First-principles data

Compound & Case & Functional & Remark & Result \\
\hline
amorphous SiO2 with 4.1 OH per nm² & C atom (in C8H20HfO4; bonded to 3 H and C; C-C 1.51 Å) of reacted Hf(OEt)4 (split into C6H15HfO3 (on O) and C2H5O (on Si)), coverage 0.34 per nm² & HSE06 ΔSCF on r2SCAN+rVV10 geometries & its lab check passed, but had no case like this; one small patch, and a learned potential made the glass; the surface is metastable, as it has a lower form; other products may be lower & C 1s binding energy (referenced to the vacuum level of the adsorbate-free surface, calibrated to one measured line) 290.78 eV \\
Mo(110), with half a layer of O in threefold hollows (2×1) & C atom (bonded to 3 H and N; one of 4 alike) of intact adsorbed SiMe2(NMe2)2, coverage 0.89 per nm² & PBEsol ΔSCF on r2SCAN+rVV10 geometries & its lab check passed, but had no case like this & C 1s core-level binding energy relative to E$_{F}$ (calibrated against one experimental peak) 285.26 eV \\
Ru(0001), with a quarter layer of O in hcp hollows (2×2) & C atom (in CH3; bonded to 3 H, and to Ru of the surface) of reacted HfCp2Me2 (split into C11H13Hf (on O) and CH3 (on Ru)), coverage 0.99 per nm² & RPBE ΔSCF on r2SCAN+rVV10 geometries & its lab check passed, but had no case like this; other products may be lower & C 1s core-level binding energy relative to E$_{F}$ (calibrated against one experimental peak) 282.68 eV \\
gaseous 1-methoxy-2-methyl-2-propanol (Hmmp) & C atom (bonded to O and 3 C), isolated molecule & HSE06 ΔSCF on r2SCAN+rVV10 geometries & - & C 1s XPS binding energy on the vacuum scale with single-line experimental calibration 292.15 eV; C 1s binding energy shift relative to C bonded to 4 H in gas-phase CH$_{4}$ 1.31 eV \\
H-terminated Si(100)-(2×1) (one H per dimer atom) & C atom (in C13H17HfO; bonded to H, 2 C and Hf; one of 8 alike) of the adsorbed product of the step Si-H* + Hf(MeCp)2Me(OMe) → Si-Hf(MeCp)2(OMe)* + CH4, coverage 0.85 × 10¹⁴ cm⁻² & r2SCAN ΔSCF on r2SCAN+rVV10 geometries & its lab check passed, but had no case like this; the product may have lower forms & C 1s binding energy (referenced to the vacuum level of the adsorbate-free surface, calibrated to one measured line) 289.50 eV \\
gaseous tetrakis(isocyanato)silane (Si(NCO)4) & C atom (bonded to O and N; one of 4 alike), single molecule in vacuum & PBEsol ΔSCF on r2SCAN+rVV10 geometries & - & C 1s XPS binding energy on the vacuum scale with single-line experimental calibration 295.38 eV; C 1s binding energy shift relative to C bonded to 4 H in gas-phase CH$_{4}$ 4.54 eV \\
bare Ir(111) & C atom (in C3H9AlN; bonded to 3 H and N; one of 3 alike) of reacted AlH3(NMe3) (split into C3H9AlN (on Ir) and 3 × H (on Ir)), coverage 0.98 per nm² & RPBE ΔSCF on r2SCAN+rVV10 geometries & its lab check passed, but had no case like this; other products may be lower; the hole is probably overscreened in this small cell; a charge-transfer final state, so the main line may lie higher & C 1s core-level binding energy relative to E$_{F}$ (calibrated against one experimental peak) 287.60 eV \\
bare AlN (10$\bar{1}$0) substrate & C atom (bonded to H, 2 C and Ru; one of 5 alike) of intact adsorbed RuCp2, coverage 1.08 × 10¹⁴ cm⁻² & r2SCAN ΔSCF on r2SCAN+rVV10 geometries & its lab check passed, but had no case like this; partly dissociated, with a bond stretched by over 18% & C 1s binding energy (referenced to the vacuum level of the adsorbate-free surface, calibrated to one measured line) 290.77 eV \\
hydroxylated α-Al$_{2}$O$_{3}$(0001) surface with 15.3 bridging OH groups per nm² & C atom (in CH4AlO; bonded to 3 H and Al) of the adsorbed product of the step O-AlMe2* + H2O → O-AlMe(OH)* + CH4 (earlier: AlMe3 monomer binds at O-H and loses Me as CH4), coverage 0.73 × 10¹⁴ cm⁻² & r2SCAN ΔSCF on r2SCAN+rVV10 geometries & its lab check passed, but had no case like this; the product may have lower forms & C 1s binding energy (referenced to the vacuum level of the adsorbate-free surface, calibrated to one measured line) 287.34 eV \\
bare W(110) & C atom (bonded to 3 H and Si; one of 2 alike) of intact adsorbed SiMe2(NMe2)2, coverage 0.88 per nm² & PBEsol ΔSCF on r2SCAN+rVV10 geometries & its lab check passed, but had no case like this; at best metastable, as a reacted form is lower & C 1s core-level binding energy relative to E$_{F}$ (calibrated against one experimental peak) 284.61 eV \\
hydroxylated monoclinic ZrO2(-111), with 4.5 bridging OH per nm² & C atom (bonded to O and Mo; one of 6 alike) of intact adsorbed Mo(CO)6, coverage 0.75 per nm² & HSE06 ΔSCF on r2SCAN+rVV10 geometries & its lab check passed, but had no case like this; less sure, as electrons probably drifted into a level that the hole pulls down & C 1s binding energy (referenced to the vacuum level of the adsorbate-free surface, calibrated to one measured line) 293.21 eV \\
clean NiSi(010) surface (indexed in Pnma with b as the shortest axis) & C atom (in C4H10AlO; bonded to H, O and 2 C) of reacted AlMe2(OiPr) (split into C4H10AlO (on Ni and Si) and CH3 (on Si)), coverage 0.44 × 10¹⁴ cm⁻² & r2SCAN ΔSCF on r2SCAN+rVV10 geometries & its lab check passed, but had no case like this; the thin slab distorts; the surface is metastable, as it has a lower form; other products may be lower & C 1s core-level binding energy relative to E$_{F}$ (calibrated against one experimental peak) 286.84 eV \\
adsorbate-free Rh(111) & C atom (bonded to 3 H and N; one of 2 alike) of intact adsorbed SiMe3(NMe2), coverage 1.01 × 10¹⁴ cm⁻² & RPBE ΔSCF on r2SCAN+rVV10 geometries & its lab check passed, but had no case like this & C 1s core-level binding energy relative to E$_{F}$ (calibrated against one experimental peak) 285.35 eV \\
amorphous HfO$_{2}$ with a surface OH density of 6.7 nm⁻² & C atom (bonded to H, C and N; one of 2 alike) of intact adsorbed 1,3-dimethylimidazol-2-ylidene, coverage 0.84 × 10¹⁴ cm⁻² & HSE06 ΔSCF on r2SCAN+rVV10 geometries & its lab check passed, but had no case like this; one small patch, and a learned potential made the glass & C 1s binding energy (referenced to the vacuum level of the adsorbate-free surface, calibrated to one measured line) 290.84 eV \\
bare RuAl (110) substrate & C atom (bonded to 3 H and N; one of 6 alike) of intact adsorbed Sn(NMe2)4, coverage 1.00 × 10¹⁴ cm⁻² & PBEsol ΔSCF on r2SCAN+rVV10 geometries & its lab check passed, but had no case like this; partly dissociated, with a bond stretched by over 18%; at best metastable, as a reacted form is lower & C 1s core-level binding energy relative to E$_{F}$ (calibrated against one experimental peak) 285.06 eV \\
gaseous butylamine (BuNH2) & C atom (bonded to 2 H and 2 C; C-C 1.52 to 1.53 Å), single molecule in vacuum & PBEsol ΔSCF on r2SCAN+rVV10 geometries & - & C 1s XPS binding energy on the vacuum scale with single-line experimental calibration 290.46 eV; C 1s binding energy shift relative to C bonded to 4 H in gas-phase CH$_{4}$ -0.38 eV \\